Computed values

C dangling bond (backed by three Si, a C adatom over a second-layer C) near the interface of nitrided SiO2 on the polar faces of 4H-SiC, 0.5 Å into the amorphous SiO2 from interface 1, the Si face, (0001), of 4H-SiC against nitrided SiO2, total charge +1, reaction: C-H + H on an anion → bare C + H2 by HISS (remark: one path at one site in one model; the bonds that change differ from those named; an end point may not be fully relaxed; more than one step, with one saddle converged; the same calculation in HSE06 missed its lab check) → energy of the transition state relative to the neutral dangling bond alone, H2 in the gas and a hole at the valence edge of 4H-SiC -1.87 eV
threefold-coordinated Si atom with one dangling bond and three C neighbours, near the interface between Al2O3 and 4H-SiC(0001), 0.9 Å into the 4H-SiC from interface 1, the Si face, (0001), of 4H-SiC against Al2O3, total charge +1, reaction: Si-H + H on an anion → bare Si + H2 by DFT-r2SCAN (remark: one path at one site in one model; the H2 is bound to the site; a doubtful saddle; no saddle lies above both ends; the same calculation in HSE06 missed its lab check) → energy of the transition state relative to the neutral dangling bond alone, H2 in the gas and a hole at the valence edge of 4H-SiC -1.01 eV